Calculated properties

HSE gives AgSbP2Se6 in No. 4 a calculated energy gap of 2.0 eV.
HSE06 with spin-orbit coupling predicts that K2Se3 in No. 36 has a calculated energy gap of 1.5 eV.
r²SCAN predicts that CaCdPI in P63mc has a calculated energy gap of 1.9 eV.
HSE gives Zn2CaAs2 in No. 164 a calculated energy gap of 1.2 eV.